crystal	symmetry	method	enthalpy of formation [eV atom⁻¹]
SnGe	P-3m1	r²SCAN	0.15